Simulation summary

A neutral vacant Si site (next to 3 Au) in Y2AuCuSi2 (P-6m2, hexagonal) (24-atom cell, from the pure elements) was studied in r²SCAN, where its formation energy equals 1.96 eV.

Ni8BC3 (P422, tetragonal) was studied in PET-OMat-S (machine-learned potential), where its largest normal-mode wavenumber at the simulation cell's Brillouin-zone center equals 545.1 cm⁻¹.

Ge3Bi2S6 (Cm, monoclinic) was studied in DFT-LDA, where its N(E) within ~0.4 eV of E_F equals 0.201 states/eV per atom.

Within r²SCAN, the Sr5Ca (0 1 0) surface (Pmmn, orthorhombic) (18.7 Å film) is found to have a work function of 2.52 eV.

the BaAuSn3 (1 0 0) surface (I4mm, tetragonal) (7.5 Å film) was studied in HSE, where its calculated energy gap equals 0.00 eV.

In on the Sn site (site 1 of 3) in ordered Sn0.1875Ge0.8125 (Cm, monoclinic) (1 in 6) was studied in GGA-PBEsol, where its calculated energy separation between the highest filled and lowest empty states equals 0.000 eV.

Within vdW-DF2, SrCuCl4 (I4/mcm) is found to have a maximum local spin moment of 0.485 Bohr magnetons.

Within MACE-MPA-0 (machine-learned potential), Sc4OsCl4 (C2/c) is found to have a ΔH_f of -1.55 eV per atom.